Computed values

In2GaBSb2As2 (Pmm2); PBEsol; lowest optical phonon at the zone centre (negative if imaginary): 36.93 cm⁻¹
AlSc2In (Pmmm); PBEsol; lowest optical phonon at the zone centre (negative if imaginary): 129.9 cm⁻¹; electron-phonon coupling constant λ: 0.228; electrons' mean free path at 300 K: 5.935 nm
CO2 (P4_2/mnm); HSE06+D3; lowest optical phonon at the zone centre (negative if imaginary): 88.17 cm⁻¹
Cd2OS (P3m1), at 2 gigapascals; LDA; lowest optical phonon at the zone centre (negative if imaginary): 30.88 cm⁻¹
palmierite-type Sr3V2O8, under biaxial strain of -1.2% in the (0001) plane; r2SCAN; lowest optical phonon at the zone centre (negative if imaginary): -58.54 cm⁻¹; mean electronic relative permittivity: 3.625; long-wavelength refractive index (mean over directions): 1.904; birefringence (extraordinary less ordinary index): 0.011
ScNb2Si (P4/mmm), cell parameters taken from ScNb2Al; PBEsol; lowest optical phonon at the zone centre (negative if imaginary): 126.1 cm⁻¹
Sc3C2 (R-3m); PBEsol; lowest optical phonon at the zone centre (negative if imaginary): 128.2 cm⁻¹
Sn3GeS4 (Pm), cell parameters taken from Sn3GeSe4; rVV10; lowest optical phonon at the zone centre (negative if imaginary): 26.04 cm⁻¹
Ac4N2Se3 (C2/m); r2SCAN; lowest optical phonon at the zone centre (negative if imaginary): 55.41 cm⁻¹; mean electronic relative permittivity: 5.949; long-wavelength refractive index (mean over directions): 2.439
HfZr2S2Se4 (P3m1), +1.5% (0001) biaxial strain, out-of-plane dimension fixed; PET-OMAD-S+D3(BJ) (machine-learned potential); lowest optical phonon at the zone centre (negative if imaginary): 28.15 cm⁻¹
Sr2NH (P-3m1), cell parameters taken from Ba2NH; HSE06; lowest optical phonon at the zone centre (negative if imaginary): -161.9 cm⁻¹
Co2C (Pnnm), uniaxially strained by +2.4% along [100], zero transverse strain; PBEsol; lowest optical phonon at the zone centre (negative if imaginary): 129.5 cm⁻¹
InGaTe (P3m1); PBEsol; lowest optical phonon at the zone centre (negative if imaginary): 74.26 cm⁻¹
Ag3NbO4 (Imm2); r2SCAN (remark: doubtful: it relaxed to a cell whose proportions differ from the given one's by over 8%); lowest optical phonon at the zone centre (negative if imaginary): -137.7 cm⁻¹
CsMgAgSe2 (Cmme); r2SCAN+D3(BJ); lowest optical phonon at the zone centre (negative if imaginary): 22.58 cm⁻¹; mean electronic relative permittivity: 4.569; long-wavelength refractive index (mean over directions): 2.138
Ti2VC3 (Immm); PET-OMat-S (machine-learned potential); lowest optical phonon at the zone centre (negative if imaginary): 220.6 cm⁻¹